Simulation summary

Within r2SCAN+rVV10, a surface Al atom (bonded to 3 O, and to Cl of the adsorbate; 0.4 Å above the adsorbate-free surface's top heavy atom; one of 2 alike) beside the adsorbed product of the step HfCl4 → HfCl3* + Cl* on clean (0001)-oriented α-Al2O3 surface (surface coverage 0.73 nm⁻²) (remark: the product may have lower forms) is found to have a min. Al-O bond distance of 1.73 angstrom, a largest bond length d(Al–O) of 1.75 angstrom and an Al–Cl(ads) bond length of 2.30 angstrom.